Simulation summary

La4O in Pm-3m, -2.4% biaxial strain in the (110) plane; PET-OMat-S (machine-learned potential); volume: 27.2 Å3/atom